With rev-vdW-DF2, we obtain for solid Mn(hfac)2(C3H6O)2 (C3H6O has SMILES CC(C)=O) (molecular crystal, space group Cc, an ordered model of a disordered crystal) (remark: this method missed its lab check on differences between like compounds) a zero-point energy contribution to the sublimation enthalpy of -5.1 kJ/mol.
Calculations on solid Mn(C2H12B2N)2 (C2H12B2N has SMILES [BH3-][N+]([BH3-])(C)C) (molecular solid, I-42d, 4 f.u. per primitive cell) with rev-vdW-DF2 (remark: this method missed its lab check on differences between like compounds) yield a zero-point energy contribution to the sublimation enthalpy of -2.2 kJ/mol.
With rev-vdW-DF2, we obtain for the sublimation K4(OSiMe3)4(s) → K4(OSiMe3)4(g) (molecular solid, F-43c, 2 f.u. per primitive cell) (remark: this method missed its lab check on differences between like compounds) a zero-point energy contribution to the sublimation enthalpy of -8.5 kJ/mol.
Calculations on the sublimation 1/2 Ga2(C11H23NO3)2(Me)2(s) → GaC12H26NO3(g) (C11H23NO3 has SMILES COCCN(CC(C)(C)[O-])CC(C)(C)[O-]) (molecular lattice, sp. gr. P-1, primitive-cell Z = 1, hypothetical packing borrowed from the Al congener) with rev-vdW-DF2 (remark: this method missed its lab check on differences between like compounds) yield a zero-point energy contribution to the sublimation enthalpy of -5.4 kJ/mol.
With rev-vdW-DF2, we obtain for solid Sr(C5Me5)2(thf)2 (molecular solid, C2/c, 4 f.u. per primitive cell) (remark: this method missed its lab check on differences between like compounds) a zero-point energy contribution to the sublimation enthalpy of -4.6 kJ/mol.
Calculations on the sublimation Sn3(Me)6S3(s) → Sn3(Me)6S3(g) (molecular solid, P21/c, 8 f.u. per primitive cell) with rev-vdW-DF2 (remark: this method missed its lab check on differences between like compounds) yield a zero-point energy contribution to the sublimation enthalpy of -3.8 kJ/mol.
Calculations on solid Re(C9H18N)O3 (C9H18N has SMILES CC1(C)CCCC(C)(C)[N-]1) (molecular crystal in the Pnma structure, primitive cell containing 4 formula units) with rev-vdW-DF2 (remark: this method missed its lab check on differences between like compounds) yield a zero-point energy contribution to the sublimation enthalpy of -2.0 kJ/mol.